Computed values

According to MACE-MPA-0 (machine-learned potential), PdNi3 (C2/m, #12) (ε_[001] = +0.8%, uniaxial) has an energy relative to the unstrained structure of 0.318 meV per atom and a longitudinal stress in uniaxial tension (+) or compression (−) of 1.064 GPa.

At the GGA-PBEsol level, Li2MgMn3O8 (R-3m, #166) (ε_[0001] = +2.4%, uniaxial) shows a mean lateral strain ε_lat of -0.346 %.

According to r²SCAN, Hf5N5O2 (C2/m, #12) (ε_[010] = -1.5%, uniaxial) has a lattice parameter along the a axis of 10.38 Å, a lattice parameter b of 3.005 Å, a lattice constant c of 9.092 Å, a ρ of 12.09 g/cm3, a ⟨dNN⟩ of 2.154 Å and a distance from hafnium to the closest atom in its first coordination shell of 2.106 Å.

According to GGA-PBEsol, cubic spinel CuRh2O4 (remark: doubtful) has a near-Fermi-level density of states (DOS, window half-width ≈ 0.4 eV) of 0.653 states/eV per atom and a degree of spin polarisation around EF of -25.38 %.